Calculated properties

W3MoGe2Si6 [Pm], +1% uniaxial strain along [010] | MACE-MPA-0 (machine-learned potential) | mean atomic volume 14.0 Å³/atom
CuRhCa3 [P21/m], under biaxial strain of -1.6% in the (100) plane | r2SCAN | mean atomic volume 24.3 Å³/atom